Task: estimate the DFT (r2SCAN) result for MoFe3Co (space group P1) (remark: doubtful: the cell and its end members may not have kept one structure).
Answer: formation energy referenced to the I4/m phases of MoFe4 and MoCo4 -41.47 meV per atom